a shorted capacitor of polar (Pca21) Hf0.5Zr0.5O2 (001) between O-ended RuO2(100) electrodes, 8 cation planes thick, ordered alloy, rutile RuO2 strained to fit the film, abrupt single-domain model, polarization counted from cubic fluorite, with 1/2 O added for each outermost cation at its top interface, polarized away from the top interface by PBEsol with a finer k-mesh on r2SCAN+rVV10 geometries (remark: not checked against measurements; the film became distorted at an interface; the reference film became distorted at an interface; includes any change in the interface's reconstruction) => O insertion energy at the stoichiometric interface (μ_O from O₂ at 0 K, no correction applied) 0.54 eV per O added
zero-bias MIM junction of FE ZrO₂(111) (Pca2_1) with Ru(0001) on both sides, 6 cation planes thick, hcp Ru strained to fit the film, abrupt single-domain model, polarization counted from cubic fluorite, with 1/2 O added for each outermost cation at its top interface, polarized toward the top interface by RPBE on r2SCAN+rVV10 geometries (remark: not checked against measurements; includes any change in the interface's reconstruction) => O insertion energy at the stoichiometric interface (μ_O from O₂ at 0 K, no correction applied) -2.60 eV per O added